CaScBiTe2Se2 (space group P2/m, monoclinic) by PET-OMat-S (machine-learned potential) => lowest ω_opt(Γ) (< 0 if imaginary) 47.40 cm^-1
La2GaAlO6 (lanthanum gallium aluminum oxide) (space group P4/mmm, tetragonal) by PET-OMat-S (machine-learned potential) => lowest ω_opt(Γ) (< 0 if imaginary) 65.14 cm^-1
BiVAl2O6 (bismuth vanadium aluminum oxide) (space group R3, rhombohedral) by PET-OMat-S (machine-learned potential) => lowest ω_opt(Γ) (< 0 if imaginary) 129.6 cm^-1
Ge2ZrTiO6 (space group Amm2, orthorhombic) by DFT (PBE) => lowest ω_opt(Γ) (< 0 if imaginary) -184.6 cm^-1, ε∞ (isotropic average) 5.764, isotropically averaged refractive index n(λ → ∞) 2.401
WC-type tantalum arsenide, (0001) in-plane biaxial strain of -1.5% by DFT (PBE) => lowest ω_opt(Γ) (< 0 if imaginary) 239.0 cm^-1
Ge5Si (space group P3m1, trigonal), pressure: 1.5 GPa by GFN1-xTB (tight binding) => lowest ω_opt(Γ) (< 0 if imaginary) 46.52 cm^-1
VWC2 (vanadium tungsten carbide) (space group Pmm2, orthorhombic) by DFT (PBEsol) => lowest ω_opt(Γ) (< 0 if imaginary) 211.5 cm^-1
GaTe (gallium telluride), 2D sheet by CHGNet 0.3.0 (machine-learned potential) => lowest ω_opt(Γ) (< 0 if imaginary) 11.65 cm^-1